Simulation summary

r2SCAN+rVV10 run on ZnEt2 adsorbed on bare RuO2(110), coverage 0.85 per nm², intact (remark: the slab's magnetism is unchecked; the slab's magnetism is probably much exaggerated; at best metastable, as a reacted form is lower in r2SCAN+rVV10) finished: closest bonding distance of adsorbate Zn to surface Ru = 2.64 Å, largest change in Zn-C bond length on adsorption = 0.049 Å